* La4RhPtTe2 (space group P2/m), neutral La vacancy (next to 2 Pt, 1 Rh and 3 Te), 32-atom cell: GGA-PBEsol density of states within about 0.4 eV of the Fermi level 0.589 states/eV per atom
* TiZr2N (space group C2/m): OFR2 density of states within about 0.4 eV of the Fermi level 0.735 states/eV per atom
* TaPd6Zn (space group No. 123), neutral Pd_Ta, 32-atom simulation cell: OFR2 density of states within about 0.4 eV of the Fermi level 0.740 states/eV per atom
* Rb2NbCl6 (space group No. 225), Te_Cl, sublattice concentration 1/24: GGA-PBEsol density of states within about 0.4 eV of the Fermi level 0.676 states/eV per atom
* Cs2WClBr5 (space group I4mm), K substituting for Cs, 1 in 8: r2SCAN+SOC density of states within about 0.4 eV of the Fermi level 0.672 states/eV per atom
* La2Au3Cu (space group No. 25): vdW-DF3-opt1 density of states within about 0.4 eV of the Fermi level 0.685 states/eV per atom
* NbAl3 (space group No. 221): HSE density of states within about 0.4 eV of the Fermi level 0.396 states/eV per atom
* YSi3 (space group No. 139), W_Y (17-fold site), sublattice concentration 1/8: SOGGA density of states within about 0.4 eV of the Fermi level 0.403 states/eV per atom
* Sc2RuZn2 (space group No. 139), Cu_Zn, sublattice concentration 1/10: r²SCAN density of states within about 0.4 eV of the Fermi level 0.297 states/eV per atom
* Nb5B2P (space group No. 140), Se_P, doped with 12.5% selenium: r²SCAN density of states within about 0.4 eV of the Fermi level 0.271 states/eV per atom
* Ta3Sn (space group Pm-3n), Be substituting for Sn, 6.25% Be: GGA-PBEsol (remark: doubtful: the k-mesh, or the interpolation on it, may be too coarse) density of states within about 0.4 eV of the Fermi level 0.987 states/eV per atom
* Nb2VSi2 (space group No. 127), neutral C_i, 30-atom simulation cell: r²SCAN density of states within about 0.4 eV of the Fermi level 0.634 states/eV per atom
* Co2ZrSi2 (space group No. 139), Hf_Co, sublattice concentration 1/10: HSEsol density of states within about 0.4 eV of the Fermi level 0.323 states/eV per atom
* CaNi4O8 (space group No. 166), B_O (site 1 of 2), sublattice concentration 1/16: GGA-PBEsol (remark: doubtful: the moment doesn't fit the electron count, so bands are partly filled on this k-mesh) density of states within about 0.4 eV of the Fermi level 0.537 states/eV per atom, spin polarisation near the Fermi level 17.21 %, net spin moment of the cell 8.361 μB, largest spin moment on one atom 1.546 μB
* Y8Te (space group No. 189), Lu_Y (12-fold site), sublattice concentration 1/24: HSE density of states within about 0.4 eV of the Fermi level 0.837 states/eV per atom
* ZrIrSn (space group No. 190), Mn_Ir (10-fold site), sublattice concentration 1/12: r2SCAN+rVV10 density of states within about 0.4 eV of the Fermi level 0.382 states/eV per atom